Calculated properties

* tetragonal ordered Zn0.5Cd0.5Te in P-4m2: r2SCAN meta-GGA (remark: doubtful: it includes the strain energy of another functional's geometry) E_mix (ref. CdTe and ZnTe, both F-43m) 12.49 meV per atom
* cubic ordered Zn0.75Cd0.25Te in P-43m: DFT (PBE) (remark: doubtful: it includes the strain energy of another functional's geometry) E_mix (ref. CdTe and ZnTe, both F-43m) 9.745 meV per atom